hexagonal La2O3 (space group P-3m1, trigonal), H interstitial (H_i), minimum-energy configuration at every charge state by hybrid DFT (HSE06) (remark: not checked against measurements) -> transition level above valence band (+1/-1) 3.33 eV, pressure coefficient of the transition level's height above the valence band (+1/-1) -8 meV/GPa, pressure coefficient of the transition level's depth below the conduction band (+1/-1) 13 meV/GPa
monoclinic ordered Sc0.125Al0.875N (space group Cm, monoclinic), La incorporated on the Al sublattice (La_Al), atomically ordered alloy, substitution at the 2a Wyckoff site, 4 neighbouring N atoms, average site–N distance 1.91 Å by DD-RSH-CAM (remark: less sure for a partly filled d or f shell; the carriers may be the host's own; a charge may not be stable) -> transition level above valence band (+2/+1) 0.56 eV, transition level below conduction band (+2/+1) 5.45 eV
monoclinic Ga2O3, H–N defect pair (H_i–N_O), minimum-energy configuration at every charge state by hybrid DFT (HSE06) (remark: the pair may not be bound; its two charges lie on unlike sites or axes; not checked against measurements) -> transition level above valence band (+3/+2) 0.88 eV, pressure coefficient of the transition level's height above the valence band (+3/+2) -13 meV/GPa, pressure coefficient of the transition level's depth below the conduction band (+3/+2) 59 meV/GPa
Re_Mo–H_ad complex in free-standing monolayer 2H-MoSe2 by hybrid DFT (HSE06) (remark: the defect holds the carrier little better than the perfect sheet does; the carrier is lower when delocalised; the same atoms are lower as another defect; such values missed their lab check) -> transition level above valence band (0/-1) 2.29 eV, transition level below conduction band (0/-1) -0.31 eV, transition level relative to the vacuum level (0/-1) -3.43 eV